DFT results

Compound & Symmetry & Case & Functional & Remark & Result \\
\hline
K$_{3}$B$_{6}$O$_{10}$Br & R3m & substitutional strontium on the potassium site, 1 in 6 & BLYP & - & net spin magnetization integrated over the cell 1 μB; maximum atom-resolved spin moment 0.193 μB \\
lutetium vanadate & C2/c & substitutional iron on the vanadium site, 1 in 4 & TASK & - & net spin magnetization integrated over the cell 3 μB; maximum atom-resolved spin moment 2.523 μB \\
WMn$_{2}$Si & P4/mmm & neutral vacant silicon site, 32-atom cell & GGA-PBEsol & doubtful: the moment doesn't fit the electron count, so bands are partly filled on this k-mesh & net spin magnetization integrated over the cell 2.982 μB; maximum atom-resolved spin moment 0.313 μB \\
ordered AgCl$_{0.75}$Br$_{0.25}$ & I$\bar{4}$2m & substitutional tellurium on the chlorine site (site 2 of 2), 1 in 12 & BLYP+D3(BJ) & doubtful & net spin magnetization integrated over the cell 0.333 μB; maximum atom-resolved spin moment 0.128 μB \\
MgSb$_{2}$P$_{2}$O$_{10}$ & P1 & substitutional germanium on the phosphorus site (site 1 of 2), 1 in 6 & r²SCAN+D3(BJ)-ATM & - & net spin magnetization integrated over the cell 1 μB; maximum atom-resolved spin moment 0.175 μB \\
Pt5Pd & P4/mmm & Fe substituting for Pd, 1 in 4 & HSE06 hybrid DFT & doubtful & net spin magnetization integrated over the cell 17.15 μB \\
GeAl$_{2}$O$_{4}$ & Ama2 & neutral vacant germanium site, 42-atom cell & SOGGA & - & net spin magnetization integrated over the cell 0.000 μB \\
trimanganese dinitride & P4/mmm & substitutional zinc on the manganese site (5-fold site), 1 in 24 & HSE06 hybrid DFT & - & net spin magnetization integrated over the cell 4.835 μB; maximum atom-resolved spin moment 3.901 μB \\
WSnS$_{4}$ & P$\bar{3}$m1 & neutral sulfur on the tungsten site, 48-atom cell & CAM-B3LYP & doubtful & net spin magnetization integrated over the cell 0.500 μB; maximum atom-resolved spin moment 0.094 μB \\
KMgCuS$_{2}$ & P2/c & neutral vacant magnesium site, 40-atom cell & GGA-PBEsol & - & net spin magnetization integrated over the cell 2 μB; maximum atom-resolved spin moment 0.146 μB \\
Rb$_{2}$NaHoF$_{6}$ & Fm$\bar{3}$m & substitutional potassium on the rubidium site, 1 in 6 & r2SCAN meta-GGA & doubtful: the cell isn't fully relaxed & net spin magnetization integrated over the cell 12 μB; maximum atom-resolved spin moment 3.929 μB \\
ordered Ba$_{0.75}$Ca$_{0.25}$Se & P4/mmm & neutral vacant barium site (site 1 of 2), 32-atom cell & DFT-LDA & doubtful: the moment doesn't fit the electron count, so bands are partly filled on this k-mesh & net spin magnetization integrated over the cell 0.970 μB; maximum atom-resolved spin moment 0.153 μB \\